First-principles data

## monoclinic CsIBr (Cm), Cm ordering, 25% unlike pairs
r²SCAN results
relative energy vs. the Cm ordering with 100% heteroatomic pairs: 14.90 meV per atom